Cu3 Mg2 P1(10-10) surface (#194), 8.6 Å film; HSE06 hybrid DFT; DOS near EF (about ±0.2 eV) 0.102 states/eV per atom
Ag8In3 (C2/m), (110) surface, 11.2 Å film; DFT (PBEsol); DOS near EF (about ±0.2 eV) 0.302 states/eV per atom
Ag3 Pt1 Zn4(110) surface (#123), 10.2 Å film; r2SCAN+SOC (remark: doubtful); DOS near EF (about ±0.2 eV) 0.353 states/eV per atom
Cl1 N1 U1(100) surface (#129), 7.6 Å film; DFT (PBEsol) (remark: doubtful); DOS near EF (about ±0.2 eV) 1.821 states/eV per atom; spin polarization near the Fermi level 99.97 %
Ir3Rh (P63/mmc), (0001) surface, 6.6 Å film; DFT-LDA; DOS near EF (about ±0.2 eV) 1.776 states/eV per atom
LuVO4, (001) film, about 8 Å thick (on the ordered crystal's own axes), with Se for the outermost O; DFT (PBEsol); DOS near EF (about ±0.2 eV) 0.401 states/eV per atom; spin polarization near the Fermi level 78.45 %; largest single-site spin moment (m_max) 0.805 μB
Ru1 Ti2 W1(110) surface (#123), 8.7 Å film; DFT (PBEsol); DOS near EF (about ±0.2 eV) 1.238 states/eV per atom
Co2PtNi4 (Imm2); BEEF-vdW; DOS near EF (about ±0.2 eV) 1.157 states/eV per atom; spin polarization near the Fermi level -72.62 %; largest single-site spin moment (m_max) 1.764 μB